Simulation summary

GGA-PBEsol predicts that tetragonal HfGe5N8 in I-4 has a density of 6.494 g/cm3, an avg. NN distance rNN of 1.857 Å, a lattice constant a of 6.956 Å, a c-axis length of 6.908 Å and an average distance from the Hf site to its 4 nearest neighbors of 1.998 Å.

GGA-PBEsol gives half-Heusler ZrCoBi (uniaxial strain ε = +1.5% along [110]) a density of 10.24 g/cm3, an avg. NN distance rNN of 2.646 Å, a shortest Bi–X distance (X in the first shell) of 2.654 Å, a distance from Bi to its farthest first-shell neighbor of 2.675 Å and a mean transverse normal strain of -0.431 %.

As measured, ZrAs (Fm-3m) has a = 5.434 Å (B1). GGA-PBEsol gives rock-salt zirconium monoarsenide a density of 6.999 g/cm3, an avg. NN distance rNN of 2.701 Å, a lattice constant a of 5.402 Å and an average distance from the As site to its 6 nearest neighbors of 2.701 Å.

Experiment gives TiN (Fm-3m) a density of 5.43 g/cm³ (theoretical (fully dense) value). GGA-PBE predicts that hexagonal titanium(III) nitride in P63/mmc has a density of 5.349 g/cm3, an avg. NN distance rNN of 2.128 Å, a lattice constant a of 2.942 Å, a c-axis length of 5.126 Å and an average distance from the Ti site to its 6 nearest neighbors of 2.128 Å.

PBE+D3(BJ) gives trigonal W3NbS6Se2 in P3m1 a density of 7.547 g/cm3, an avg. NN distance rNN of 2.443 Å, a lattice constant a of 3.221 Å, a c-axis length of 24.36 Å and an average distance from the Nb site to its 6 nearest neighbors of 2.448 Å.

GGA-PBE predicts that monoclinic Sc2AlN3 in C2/m has a density of 4.168 g/cm3, an avg. NN distance rNN of 2.158 Å, a lattice constant a of 16.06 Å, a b lattice parameter of 3.100 Å, a c-axis length of 5.379 Å and a β angle of the conventional unit cell of 109.0 degrees.

GGA-PBEsol gives tetragonal Sr2ZrCrO6 in P4/mmm a density of 5.447 g/cm3, an avg. NN distance rNN of 2.096 Å, a lattice constant a of 4.008 Å, a c-axis length of 7.868 Å and an average distance from the Cr site to its 6 nearest neighbors of 1.950 Å.

GGA-PBE predicts that cubic ordered Mg0.75Cd0.25O in Pm-3m has a density of 4.725 g/cm3, an avg. NN distance rNN of 2.221 Å, a lattice constant a of 4.442 Å and an average distance from the Cd site to its 6 nearest neighbors of 2.221 Å.